First-principles data

Formula, Symmetry, System, Theory, Remark, Result
In2AlTe3, C2/m, -, SevenNet-l3i5+D3(BJ) (machine-learned potential), -, volume 32.9 Å³/atom
hexagonal Sc3Pd2In3, P-62m, -, HSE06, -, calculated band gap 0.00 eV
La6As2SbBi2P, C2/m, -, r²SCAN, -, formation energy -1.59 eV/atom
monoclinic InGa2P2Sb(010) surface, Cm, film thickness 8.2 Å, sX-LDA, -, calculated band gap 1.44 eV
rhombohedral LiNbO2(11-20) surface, R3m, film thickness 7.2 Å, PBEsol, -, ionization energy 3.20 eV
orthorhombic Mg2InPN4, Pmn2_1, "germanium incorporated on the indium sublattice (GeIn), 1/8 substitution", PBEsol, -, substitution energy 1.00 eV
tetragonal MnGaGe(001) surface, I4/mmm, film thickness 5.7 Å, r²SCAN, doubtful, surface energy 0.99 J/m2
tetragonal TiCu2Ge, P4/mmm, "neutral copper-site vacancy (VCu), 32-atom supercell, referenced to the pure elements", r²SCAN, -, formation energy 0.94 eV
tetragonal Fe2PtNi(100) surface, I-4m2, film thickness 7.3 Å, HSE06, -, density of states within about 0.2 eV of the Fermi level 0.260 states/eV per atom; spin polarisation near the Fermi level -12.48 %; largest spin moment on one atom 3.393 μB
hexagonal AuAl(0001) surface, P6_3/mcm, film thickness 7.1 Å, optB88-vdW, doubtful: it includes the strain energy of another functional's geometry, surface energy 1.03 J/m2
rhombohedral CsAcS2(11-20) surface, R-3m, film thickness 6.6 Å, r²SCAN, -, surface energy 0.67 J/m2
tetragonal LaCoNiP2, I-4m2, -, PET-OMat-S (machine-learned potential), -, volume 16.1 Å³/atom